First-principles data

C14H12Br2O6Zn (C2/c) by r²SCAN+rVV10 => cell volume per atom 10.8 Å³/atom
C6H4N3NaO3S (P21/c) by r²SCAN+rVV10 => carbon 2p occupation number per atom 2.8, centre of gravity of the occupied C 2p states with respect to the top of the valence band -4.61 eV, oxygen 2p occupation number per atom 4.9, centre of gravity of the occupied O 2p states with respect to the top of the valence band -3.29 eV, nitrogen 2p occupation number per atom 2.9, centre of gravity of the occupied N 2p states with respect to the top of the valence band -5.30 eV
MnFeAl (Pnma) by r²SCAN => 3d-projected local density of states at the Fermi level per eV per manganese atom 0.33, 3d-projected local density of states at the Fermi level per eV per iron atom 0.46, 3p-projected local density of states at the Fermi level per eV per aluminum atom 0.18
NbMnRuGe (F-43m) by r²SCAN => interband contribution to ε_2 at 0.5 eV 0.03, interband contribution to ε_2 at 0.75 eV 0.23, interband contribution to ε_2 at 1 eV 2.1, interband contribution to ε_2 at 1.25 eV 5.5, interband contribution to ε_2 at 1.5 eV 15, interband contribution to ε_2 at 2 eV 34
CeOsP2 (R-3m) by r²SCAN => cell volume per atom 17.5 Å³/atom
Mn2V3Sb(PO4)6 (P1) by HSE06 => theoretical energy band gap 3.21 eV
rhombohedral Na4Sc3MoO8 (No. 166) by r²SCAN+U => maximum spin moment within an atomic sphere 1.76 Bohr magnetons
tetragonal LaCo2GeP (No. 107) by r²SCAN => elastic constant C11 245 GPa, elastic constant C12 56.6 GPa, elastic constant C13 79.6 GPa, elastic constant C33 125 GPa, elastic constant C44 91.8 GPa, elastic constant C66 74.4 GPa